formula & space group & system & functional & remark & result \\
\hline
tetragonal ScNi2Si2 & #139 & r²SCAN geometry & HSE06 + Boltzmann transport with a constant mean free path & the same calculation in r2SCAN missed its lab check & ordinary Hall coefficient R0 at 295 K in a weak field parallel to a (negative for electron-like carriers) 1.07 ×10⁻¹⁰ m³/C; 295 K low-field ordinary Hall coefficient (B along c, electrons negative, holes positive) -0.103 ×10⁻¹⁰ m³/C; direction-averaged ordinary low-field Hall coefficient RH at 295 K (negative for electrons) 0.679 ×10⁻¹⁰ m³/C \\
trigonal Hg3NbF6 & #162 & r²SCAN geometry & PBEsol + Boltzmann transport with a constant mean free path & the same calculation in r2SCAN missed its lab check; without dispersion, so weakly bound layers or chains may lie too far apart; the mean Hall coefficient's sign depends on the scattering that is assumed; may not be converged; so anisotropic that a polycrystal's value can lie far from the mean; numerically unsure, as it hardly conducts in one direction & ordinary Hall coefficient R0 at 295 K in a weak field parallel to a (negative for electron-like carriers) -2.35 ×10⁻¹⁰ m³/C; 295 K low-field ordinary Hall coefficient (B along c, electrons negative, holes positive) -2.15 ×10⁻¹⁰ m³/C; direction-averaged ordinary low-field Hall coefficient RH at 295 K (negative for electrons) -2.28 ×10⁻¹⁰ m³/C \\
tetragonal Pt3Al & #127 & r²SCAN geometry & LAK + Boltzmann transport with a constant mean free path & the same calculation in r2SCAN missed its lab check; the mean Hall coefficient's sign depends on the scattering that is assumed & ordinary Hall coefficient R0 at 295 K in a weak field parallel to a (negative for electron-like carriers) -1.62 ×10⁻¹⁰ m³/C; 295 K low-field ordinary Hall coefficient (B along c, electrons negative, holes positive) 0.452 ×10⁻¹⁰ m³/C; direction-averaged ordinary low-field Hall coefficient RH at 295 K (negative for electrons) -0.931 ×10⁻¹⁰ m³/C \\
hexagonal BaCu & #194 & r²SCAN geometry & PBEsol + Boltzmann transport with a constant mean free path & the same calculation in r2SCAN missed its lab check; without dispersion, so weakly bound layers or chains may lie too far apart; a component's sign depends on the scattering that is assumed & ordinary Hall coefficient R0 at 295 K in a weak field parallel to a (negative for electron-like carriers) -8.81 ×10⁻¹⁰ m³/C; 295 K low-field ordinary Hall coefficient (B along c, electrons negative, holes positive) -6.72 ×10⁻¹⁰ m³/C; direction-averaged ordinary low-field Hall coefficient RH at 295 K (negative for electrons) -8.11 ×10⁻¹⁰ m³/C \\
fluorite-type PtSn2 & #225 & r²SCAN geometry & PBEsol + Boltzmann transport with a constant relaxation time & the same calculation in r2SCAN missed its lab check on Hall coefficients for a constant mean free path; the mean Hall coefficient's sign depends on the scattering that is assumed & ordinary low-field Hall coefficient RH at 295 K (negative for electrons) 1.02 ×10⁻¹⁰ m³/C \\
cubic NiCo2S4 & #227 & r²SCAN geometry & HSE06 + Boltzmann transport with a constant mean free path & the same calculation in r2SCAN missed its lab check & ordinary low-field Hall coefficient RH at 295 K (negative for electrons) -3.16 ×10⁻¹⁰ m³/C \\
La2BiN & P4/nmm & r2SCAN structure & r2SCAN + spin-orbit coupling + Boltzmann transport with a constant relaxation time & the same calculation in r2SCAN missed its lab check on Hall coefficients for a constant mean free path; without dispersion, so weakly bound layers or chains may lie too far apart; its Fermi surface is small, so slight doping could change this greatly; it has a gap, or nearly one, in some functional, so may be no metal & ordinary Hall coefficient R0 at 295 K in a weak field parallel to a (negative for electron-like carriers) 146 ×10⁻¹⁰ m³/C; 295 K low-field ordinary Hall coefficient (B along c, electrons negative, holes positive) 54.0 ×10⁻¹⁰ m³/C; direction-averaged ordinary low-field Hall coefficient RH at 295 K (negative for electrons) 115 ×10⁻¹⁰ m³/C \\
hexagonal Zr5Pb3Sn & #193 & r²SCAN geometry & r2SCAN + spin-orbit coupling + Boltzmann transport with a constant mean free path & the same calculation in r2SCAN missed its lab check; so anisotropic that a polycrystal's value can lie far from the mean & ordinary Hall coefficient R0 at 295 K in a weak field parallel to a (negative for electron-like carriers) 0.262 ×10⁻¹⁰ m³/C; 295 K low-field ordinary Hall coefficient (B along c, electrons negative, holes positive) 7.71 ×10⁻¹⁰ m³/C; direction-averaged ordinary low-field Hall coefficient RH at 295 K (negative for electrons) 2.75 ×10⁻¹⁰ m³/C \\
TaRuSi & Ima2 & r2SCAN structure, axes c < a < b & r2SCAN + Boltzmann transport with a constant relaxation time & this method missed its lab check on Hall coefficients for a constant mean free path; so anisotropic that a polycrystal's value can lie far from the mean & ordinary Hall coefficient R0 at 295 K in a weak field parallel to a (negative for electron-like carriers) -13.8 ×10⁻¹⁰ m³/C; ordinary Hall effect (OHE) coefficient in a weak b-axis magnetic field at 295 K (negative for electrons) -5.70 ×10⁻¹⁰ m³/C; 295 K low-field ordinary Hall coefficient (B along c, electrons negative, holes positive) 0.017 ×10⁻¹⁰ m³/C; direction-averaged ordinary low-field Hall coefficient RH at 295 K (negative for electrons) -6.50 ×10⁻¹⁰ m³/C \\
trigonal K2Hg7 & #164 & r²SCAN geometry & LAK + Boltzmann transport with a constant relaxation time & the same calculation in r2SCAN missed its lab check on Hall coefficients for a constant mean free path & ordinary Hall coefficient R0 at 295 K in a weak field parallel to a (negative for electron-like carriers) -3.05 ×10⁻¹⁰ m³/C; 295 K low-field ordinary Hall coefficient (B along c, electrons negative, holes positive) 4.70 ×10⁻¹⁰ m³/C; direction-averaged ordinary low-field Hall coefficient RH at 295 K (negative for electrons) -0.467 ×10⁻¹⁰ m³/C \\
CsCl-type PdIn & - & r²SCAN geometry & r2SCAN + Boltzmann transport with a constant mean free path & this method missed its lab check & ordinary low-field Hall coefficient RH at 295 K (negative for electrons) 0.649 ×10⁻¹⁰ m³/C \\
MoSi2-type Ti2Zn & - & - & PBEsol + Boltzmann transport with electron-phonon scattering & the same calculation in r2SCAN missed its lab check on Hall coefficients for a constant mean free path & ordinary Hall coefficient R0 at 295 K in a weak field parallel to a (negative for electron-like carriers) -1.27 ×10⁻¹⁰ m³/C; 295 K low-field ordinary Hall coefficient (B along c, electrons negative, holes positive) -0.529 ×10⁻¹⁰ m³/C; direction-averaged ordinary low-field Hall coefficient RH at 295 K (negative for electrons) -1.02 ×10⁻¹⁰ m³/C; lattice-scattering-limited Hall mobility at 295 K based on averages over directions 2.1 cm² V⁻¹ s⁻¹ \\
tetragonal LiPd2Tl & #139 & r²SCAN geometry & HSE06 + Boltzmann transport with a constant relaxation time & the same calculation in r2SCAN missed its lab check on Hall coefficients for a constant mean free path; the mean Hall coefficient's sign depends on the scattering that is assumed; so anisotropic that a polycrystal's value can lie far from the mean & ordinary Hall coefficient R0 at 295 K in a weak field parallel to a (negative for electron-like carriers) -0.886 ×10⁻¹⁰ m³/C; 295 K low-field ordinary Hall coefficient (B along c, electrons negative, holes positive) 0.813 ×10⁻¹⁰ m³/C; direction-averaged ordinary low-field Hall coefficient RH at 295 K (negative for electrons) -0.320 ×10⁻¹⁰ m³/C \\
orthorhombic ZrNiSb & #62 & after r2SCAN structural relaxation, unit cell with b < a < c & LAK + Boltzmann transport with a constant relaxation time & the same calculation in r2SCAN missed its lab check on Hall coefficients for a constant mean free path & ordinary Hall coefficient R0 at 295 K in a weak field parallel to a (negative for electron-like carriers) 7.47 ×10⁻¹⁰ m³/C; ordinary Hall effect (OHE) coefficient in a weak b-axis magnetic field at 295 K (negative for electrons) 3.20 ×10⁻¹⁰ m³/C; 295 K low-field ordinary Hall coefficient (B along c, electrons negative, holes positive) 4.01 ×10⁻¹⁰ m³/C; direction-averaged ordinary low-field Hall coefficient RH at 295 K (negative for electrons) 4.89 ×10⁻¹⁰ m³/C \\
orthorhombic YNi4Si & #65 & r2SCAN-relaxed structure, c < a < b & LAK + Boltzmann transport with a constant mean free path & the same calculation in r2SCAN missed its lab check & ordinary Hall coefficient R0 at 295 K in a weak field parallel to a (negative for electron-like carriers) 0.890 ×10⁻¹⁰ m³/C; ordinary Hall effect (OHE) coefficient in a weak b-axis magnetic field at 295 K (negative for electrons) 0.379 ×10⁻¹⁰ m³/C; 295 K low-field ordinary Hall coefficient (B along c, electrons negative, holes positive) -0.526 ×10⁻¹⁰ m³/C; direction-averaged ordinary low-field Hall coefficient RH at 295 K (negative for electrons) 0.248 ×10⁻¹⁰ m³/C \\
rocksalt YSb & #225 & r²SCAN geometry & PBEsol + Boltzmann transport with a constant mean free path & the same calculation in r2SCAN missed its lab check; without dispersion, so weakly bound layers or chains may lie too far apart; the mean Hall coefficient's sign depends on the scattering that is assumed & ordinary low-field Hall coefficient RH at 295 K (negative for electrons) -7.47 ×10⁻¹⁰ m³/C \\
tetragonal Hf2Pt3 & #139 & r²SCAN geometry & r2SCAN + Boltzmann transport with a constant mean free path & this method missed its lab check; the lattice has imaginary phonons at 295 K in one or more functionals; a component's sign depends on the scattering that is assumed & ordinary Hall coefficient R0 at 295 K in a weak field parallel to a (negative for electron-like carriers) 1.11 ×10⁻¹⁰ m³/C; 295 K low-field ordinary Hall coefficient (B along c, electrons negative, holes positive) -0.068 ×10⁻¹⁰ m³/C; direction-averaged ordinary low-field Hall coefficient RH at 295 K (negative for electrons) 0.716 ×10⁻¹⁰ m³/C \\
orthorhombic BaCuSn2 & #63 & r2SCAN-relaxed structure, c < a < b & r2SCAN + spin-orbit coupling + Boltzmann transport with a constant mean free path & the same calculation in r2SCAN missed its lab check; so anisotropic that a polycrystal's value can lie far from the mean & ordinary Hall coefficient R0 at 295 K in a weak field parallel to a (negative for electron-like carriers) 4.62 ×10⁻¹⁰ m³/C; ordinary Hall effect (OHE) coefficient in a weak b-axis magnetic field at 295 K (negative for electrons) -1.60 ×10⁻¹⁰ m³/C; 295 K low-field ordinary Hall coefficient (B along c, electrons negative, holes positive) -2.71 ×10⁻¹⁰ m³/C; direction-averaged ordinary low-field Hall coefficient RH at 295 K (negative for electrons) 0.105 ×10⁻¹⁰ m³/C \\
hexagonal LiB & #194 & r²SCAN geometry & HSE06 + Boltzmann transport with a constant relaxation time & the same calculation in r2SCAN missed its lab check on Hall coefficients for a constant mean free path; the lattice has imaginary phonons at 295 K in one or more functionals; the mean Hall coefficient's sign depends on the scattering that is assumed; so anisotropic that a polycrystal's value can lie far from the mean & ordinary Hall coefficient R0 at 295 K in a weak field parallel to a (negative for electron-like carriers) 0.932 ×10⁻¹⁰ m³/C; 295 K low-field ordinary Hall coefficient (B along c, electrons negative, holes positive) 7.55 ×10⁻¹⁰ m³/C; direction-averaged ordinary low-field Hall coefficient RH at 295 K (negative for electrons) 3.14 ×10⁻¹⁰ m³/C \\
cubic CdPd3O4 & #223 & r²SCAN geometry & LAK + Boltzmann transport with a constant relaxation time & the same calculation in r2SCAN missed its lab check on Hall coefficients for a constant mean free path; it has a gap, or nearly one, in some functional, so may be no metal; the mean Hall coefficient's sign depends on the scattering that is assumed & ordinary low-field Hall coefficient RH at 295 K (negative for electrons) 23.9 ×10⁻¹⁰ m³/C \\
orthorhombic Li2BaSi & #59 & r²SCAN geometry, a < c < b setting & HSE06 + Boltzmann transport with a constant relaxation time & the same calculation in r2SCAN missed its lab check on Hall coefficients for a constant mean free path; its Fermi surface is small, so slight doping could change this greatly; the mean Hall coefficient's sign depends on the scattering that is assumed; so anisotropic that a polycrystal's value can lie far from the mean & ordinary Hall coefficient R0 at 295 K in a weak field parallel to a (negative for electron-like carriers) -219 ×10⁻¹⁰ m³/C; ordinary Hall effect (OHE) coefficient in a weak b-axis magnetic field at 295 K (negative for electrons) -288 ×10⁻¹⁰ m³/C; 295 K low-field ordinary Hall coefficient (B along c, electrons negative, holes positive) 561 ×10⁻¹⁰ m³/C; direction-averaged ordinary low-field Hall coefficient RH at 295 K (negative for electrons) 18.0 ×10⁻¹⁰ m³/C \\
Ta6S & P-1 & r2SCAN structure, axes a < c < b & HSE06 + Boltzmann transport with a constant mean free path & the same calculation in r2SCAN missed its lab check; the mean Hall coefficient's sign depends on the scattering that is assumed & direction-averaged ordinary low-field Hall coefficient RH at 295 K (negative for electrons) 3.97 ×10⁻¹⁰ m³/C \\
tetragonal LaIrGe3 & #107 & r²SCAN geometry & HSE06 + Boltzmann transport with a constant mean free path & the same calculation in r2SCAN missed its lab check & ordinary Hall coefficient R0 at 295 K in a weak field parallel to a (negative for electron-like carriers) 1.83 ×10⁻¹⁰ m³/C; 295 K low-field ordinary Hall coefficient (B along c, electrons negative, holes positive) 2.49 ×10⁻¹⁰ m³/C; direction-averaged ordinary low-field Hall coefficient RH at 295 K (negative for electrons) 2.05 ×10⁻¹⁰ m³/C \\
Sc4NCl6 & Pbam & r2SCAN structure, axes c < a < b & HSE06 + Boltzmann transport with a constant relaxation time & the same calculation in r2SCAN missed its lab check on Hall coefficients for a constant mean free path; so anisotropic that a polycrystal's value can lie far from the mean; numerically unsure, as it hardly conducts in one direction & ordinary Hall coefficient R0 at 295 K in a weak field parallel to a (negative for electron-like carriers) -30.2 ×10⁻¹⁰ m³/C; ordinary Hall effect (OHE) coefficient in a weak b-axis magnetic field at 295 K (negative for electrons) -30.2 ×10⁻¹⁰ m³/C; 295 K low-field ordinary Hall coefficient (B along c, electrons negative, holes positive) 92.6 ×10⁻¹⁰ m³/C; direction-averaged ordinary low-field Hall coefficient RH at 295 K (negative for electrons) 10.7 ×10⁻¹⁰ m³/C \\
D024 ZrPd3 & P63/mmc & r2SCAN structure & HSE06 + Boltzmann transport with a constant mean free path & the same calculation in r2SCAN missed its lab check; a component's sign depends on the scattering that is assumed & ordinary Hall coefficient R0 at 295 K in a weak field parallel to a (negative for electron-like carriers) -1.41 ×10⁻¹⁰ m³/C; 295 K low-field ordinary Hall coefficient (B along c, electrons negative, holes positive) 16.9 ×10⁻¹⁰ m³/C; direction-averaged ordinary low-field Hall coefficient RH at 295 K (negative for electrons) 4.68 ×10⁻¹⁰ m³/C \\
RhSe2 & Pnma & r2SCAN structure, axes b < c < a & PBEsol + Boltzmann transport with a constant mean free path & the same calculation in r2SCAN missed its lab check; it has a gap, or nearly one, in some functional, so may be no metal & ordinary Hall coefficient R0 at 295 K in a weak field parallel to a (negative for electron-like carriers) 3.16 ×10⁻¹⁰ m³/C; ordinary Hall effect (OHE) coefficient in a weak b-axis magnetic field at 295 K (negative for electrons) -21.1 ×10⁻¹⁰ m³/C; 295 K low-field ordinary Hall coefficient (B along c, electrons negative, holes positive) -10.2 ×10⁻¹⁰ m³/C; direction-averaged ordinary low-field Hall coefficient RH at 295 K (negative for electrons) -9.38 ×10⁻¹⁰ m³/C \\
CsCl-type LaTl & Pm-3m & r2SCAN structure & HSE06 + Boltzmann transport with a constant mean free path & the same calculation in r2SCAN missed its lab check; the mean Hall coefficient's sign depends on the scattering that is assumed & ordinary low-field Hall coefficient RH at 295 K (negative for electrons) 0.602 ×10⁻¹⁰ m³/C \\
hexagonal BaZnPb & #194 & r²SCAN geometry & r2SCAN + spin-orbit coupling + Boltzmann transport with a constant mean free path & the same calculation in r2SCAN missed its lab check; a component's sign depends on the scattering that is assumed; so anisotropic that a polycrystal's value can lie far from the mean & ordinary Hall coefficient R0 at 295 K in a weak field parallel to a (negative for electron-like carriers) -44.8 ×10⁻¹⁰ m³/C; 295 K low-field ordinary Hall coefficient (B along c, electrons negative, holes positive) -66.4 ×10⁻¹⁰ m³/C; direction-averaged ordinary low-field Hall coefficient RH at 295 K (negative for electrons) -52.0 ×10⁻¹⁰ m³/C \\
hexagonal V2CAs & #194 & r²SCAN geometry & r2SCAN + Boltzmann transport with a constant relaxation time & this method missed its lab check on Hall coefficients for a constant mean free path & ordinary Hall coefficient R0 at 295 K in a weak field parallel to a (negative for electron-like carriers) -1.85 ×10⁻¹⁰ m³/C; 295 K low-field ordinary Hall coefficient (B along c, electrons negative, holes positive) -2.21 ×10⁻¹⁰ m³/C; direction-averaged ordinary low-field Hall coefficient RH at 295 K (negative for electrons) -1.97 ×10⁻¹⁰ m³/C \\
beta-Ta2H & - & r²SCAN geometry, a < b < c setting & r2SCAN + Boltzmann transport with a constant relaxation time & this method missed its lab check on Hall coefficients for a constant mean free path & ordinary Hall coefficient R0 at 295 K in a weak field parallel to a (negative for electron-like carriers) 1.44 ×10⁻¹⁰ m³/C; ordinary Hall effect (OHE) coefficient in a weak b-axis magnetic field at 295 K (negative for electrons) 1.01 ×10⁻¹⁰ m³/C; 295 K low-field ordinary Hall coefficient (B along c, electrons negative, holes positive) 0.378 ×10⁻¹⁰ m³/C; direction-averaged ordinary low-field Hall coefficient RH at 295 K (negative for electrons) 0.944 ×10⁻¹⁰ m³/C \\
hexagonal ScCuSi & #189 & r²SCAN geometry & r2SCAN + Boltzmann transport with a constant mean free path & this method missed its lab check; the bands' parts of the mean Hall coefficient nearly cancel, so unequal scattering could change even its sign; so anisotropic that a polycrystal's value can lie far from the mean & ordinary Hall coefficient R0 at 295 K in a weak field parallel to a (negative for electron-like carriers) -10.1 ×10⁻¹⁰ m³/C; 295 K low-field ordinary Hall coefficient (B along c, electrons negative, holes positive) 20.3 ×10⁻¹⁰ m³/C; direction-averaged ordinary low-field Hall coefficient RH at 295 K (negative for electrons) 0.063 ×10⁻¹⁰ m³/C \\
rhombohedral Ni2AuSn4 & #166 & r²SCAN geometry & r2SCAN + Boltzmann transport with a constant mean free path & this method missed its lab check; the mean Hall coefficient's sign depends on the scattering that is assumed; the bands' parts of the mean Hall coefficient nearly cancel, so unequal scattering could change even its sign; so anisotropic that a polycrystal's value can lie far from the mean & ordinary Hall coefficient R0 at 295 K in a weak field parallel to a (negative for electron-like carriers) -0.536 ×10⁻¹⁰ m³/C; 295 K low-field ordinary Hall coefficient (B along c, electrons negative, holes positive) 0.687 ×10⁻¹⁰ m³/C; direction-averaged ordinary low-field Hall coefficient RH at 295 K (negative for electrons) -0.128 ×10⁻¹⁰ m³/C \\